DFT results

BaSr2(AsO4)2 in R-3m; DFT (r2SCAN); formation energy from the elements: -2.51 eV per atom
Ti2Os in I4/mmm, No. 139; DFT (r2SCAN); formation energy from the elements: -0.53 eV per atom
CoNiBeGe in F-43m, No. 216; DFT (r2SCAN); formation energy from the elements: -0.23 eV per atom
La2Sc2O in P4/mmm, No. 123; DFT (r2SCAN); formation energy from the elements: -1.28 eV per atom
HfTaGaB3 in Cmcm, No. 63; DFT (r2SCAN); formation energy from the elements: -0.73 eV per atom
Ti2RuO6 in Pmma, No. 51; DFT (r2SCAN); formation energy from the elements: -2.59 eV per atom
Ag32Cu15Ge2O4(PO4)15 in P1, No. 1; DFT (r2SCAN); formation energy from the elements: -1.22 eV per atom
Ti3Ni12Sb in Im-3m, No. 229; DFT (r2SCAN); formation energy from the elements: -0.35 eV per atom